First-principles data

clean (10-10)-oriented GaN surface, surface Ga atom (bonded to 3 N, and to N of the adsorbate; 0.1 Å below the adsorbate-free surface's top heavy atom) beside intact adsorbed HNMe2, surface coverage 1.01 nm⁻² / HSE06 ΔSCF on r2SCAN+rVV10 geometries (remark: its lab check passed, but had no case like this; its calibration, in a metal, may not carry over) / core-level Ga 2p3/2 binding energy (from the vacuum level of the adsorbate-free surface, calibrated to one measured line): 1121.78 eV
pristine β-Ga2O3(010), surface Ga atom (bonded to 3 O, and to F of the adsorbate; 0.1 Å above the adsorbate-free surface's top heavy atom) beside reacted MoF6 (split into F4Mo (on Ga and O) and 2 × F (on Ga)), surface coverage 0.73 nm⁻² / HSE06 ΔSCF on r2SCAN+rVV10 geometries (remark: its lab check passed, but had no case like this; the surface is metastable, as it has a lower form; its calibration, in a metal, may not carry over; other products may be lower) / core-level Ga 2p3/2 binding energy (from the vacuum level of the adsorbate-free surface, calibrated to one measured line): 1122.71 eV